- YPSe3S (space group P-1, triclinic): r²SCAN+rVV10 ΔHf -1.04 eV atom⁻¹
- ordered Sr0.875Ca0.125 (space group Fm-3m, cubic): r²SCAN shear modulus 6.2 GPa, elastic modulus (E) 16.0 GPa, ν 0.28, ρ 2.45 g/cm^3, bulk modulus of elasticity 12.2 GPa, universal elastic anisotropy index 7.9
- Co4AmO8 (space group C2/m, monoclinic): r²SCAN+U 3d orbital population per Co atom (occupied states) 7.2, EF-referenced center of mass of the occupied Co 3d partial DOS -2.59 eV, 6d orbital population per Am atom (occupied states) 1.1, EF-referenced center of mass of the occupied Am 6d partial DOS -4.70 eV, 5f orbital population per Am atom (occupied states) 6.0, EF-referenced center of mass of the occupied Am 5f partial DOS -1.72 eV
- Na2USnCl8 (space group P2/m, monoclinic): r²SCAN+U avg. Bader charge (Na) 0.89 e, avg. Bader charge (U) 2.45 e, avg. Bader charge (Sn) 1.38 e, avg. Bader charge (Cl) -0.70 e
- YSc3S6 (space group P21/m): r²SCAN shifted to the HSE06 gap calculated absorption onset relative to the band gap 0.65 eV, direct absorption onset at α = 10 μm⁻¹ 3.09 eV, direct-transition absorption coefficient α(589 nm) 0.48 per μm, ideal solar conversion efficiency of a 0.5 micron thick PV cell without phonon-assisted absorption 13.8 %
- NiCu3 (space group I4/mmm, tetragonal): r²SCAN worst-axis ρ0λ 14.3 ×10⁻¹⁶ Ω m²
- Mg2Ag2Au5 (space group P-1, triclinic): r²SCAN nearest-neighbour bond length d(Mg–Au) 2.80 Å, nearest-neighbour Au–Au distance 2.83 Å, nearest-neighbour Ag–Ag distance 2.84 Å
- Ag3CrF7 (space group Cmmm, orthorhombic): r²SCAN energy width of the spin-wave spectrum 26 meV
- La4Ag3 (space group I4/mmm, tetragonal): r²SCAN reflectance (λ = 450 nm) 53 %, reflectance (λ = 550 nm) 59 %, reflectance (λ = 633 nm) 61 %, reflectance (λ = 650 nm) 60 %
- Ta3Mn2 (space group P4/mmm, tetragonal): r²SCAN lightness in the CIE L*a*b* color space 80, redness (a*) 0.00, colour coordinate b* -1, metric chroma C*ab 1
- Sc4PdTe (space group Pnma, orthorhombic): r²SCAN ΔHf -0.78 eV atom⁻¹
- Ni8Al2Sn (space group C2/m): r²SCAN width of the hyperbolic region 0.00 eV, average interband ε₂ between 800 and 2500 nm 42
- ScAu2Ga (space group P63/mmc, hexagonal): r²SCAN ωp 4.41 eV, rms electron group velocity at EF 5.05 ×10⁵ m/s, product of resistivity and mean free path 14.4 ×10⁻¹⁶ Ω m², min. plasma freq. 3.38 eV, maximum Drude plasma frequency 4.84 eV, ρ × λ (best axis) 13.0 ×10⁻¹⁶ Ω m²
- FrPd2Cl8 (space group P2/m, monoclinic): r²SCAN+rVV10 small-sphere absorption in water over the 400–700 nm range 33 μm²/μm³, small-sphere absorption in water over the 700–1350 nm range 9.3 μm²/μm³
- Ca2AlSbO6 (space group P21/c, monoclinic): r²SCAN shifted to the HSE06 gap direct absorption onset at α = 1 μm⁻¹ 5.55 eV, calculated absorption onset relative to the band gap 0.40 eV, direct absorption onset at α = 10 μm⁻¹ 5.87 eV, direct-transition absorption coefficient α(589 nm) 0.00 per μm, ideal solar conversion efficiency of a 0.5 micron thick PV cell without phonon-assisted absorption 0.0 %
- CsLiMnCl6 (space group P312, trigonal): r²SCAN+U+rVV10 valence-band effective DOS at 300 K 8.9e+20 per cm³, separation of the two highest valence bands in the VBM spin channel 0.00 eV, magnitude of the VBM offset between spin channels 0.01 eV
- Sm2Fe17H3 (space group R-3m, rhombohedral): r²SCAN local magnetic moment on Sm excluding 4f moments -0.21 μ_B
- Cu(BF4)2 (space group C2/m): r²SCAN+U+rVV10 net magnetization 0.00 μB/atom
- Ca3ZnGe5O14 (space group P321, trigonal): r²SCAN + spin-orbit coupling hole-band spin splitting 6 meV, conduction-band spin splitting 0.00 meV
- BaGaSbS4 (space group P21/m, monoclinic): r²SCAN+rVV10 5p orbital population per Ba atom (occupied states) 6.0, occupied Ba 5p band centre relative to the VBM -12.27 eV, 4s orbital population per Ga atom (occupied states) 0.9, occupied Ga 4s band centre relative to the VBM -7.80 eV, 4p orbital population per Ga atom (occupied states) 1.8, 5s orbital population per Sb atom (occupied states) 1.8
- CuCr4SnSe8 (space group F-43m): r²SCAN avg. Bader charge (Cu) 0.48 e, avg. Bader charge (Cr) 1.25 e, avg. Bader charge (Sn) 1.11 e, avg. Bader charge (Se) -0.82 e
- Rb2K2ZnBi2 (space group R-3m, rhombohedral): r²SCAN shifted to the HSE06 gap + spin-orbit coupling n⊥c (λ = 589 nm) 2.73, refractive index along the c axis at 589 nm 3.64
- CaZn2 (space group P6/mmm, hexagonal): r²SCAN ΔHf -0.29 eV atom⁻¹ [observed: CaZn2 (Imma): formation enthalpy -22.5 kcal/mol (298 K)]
- Bi3O2S3 (space group I4/mmm, tetragonal): r²SCAN+rVV10 CBM effective mass 0.24 m₀